DFT results

K3Bi3NpS8 (R-3m)
functional: r²SCAN+rVV10
in-plane (ab) electron effective mass: 9.6 m_e
effective mass of electrons along the crystallographic c axis: 30 m_e

double perovskite NbHoSr2O6
functional: DFT (r2SCAN)
elastic stiffness C46: 6.1 GPa

CuK2P4O12 (Cc)
functional: r²SCAN+U
calculated bandgap energy: 2.9 eV

NiRbI3 (P6_3/mmc)
functional: hybrid DFT (HSE06)
calculated bandgap energy: 2.5 eV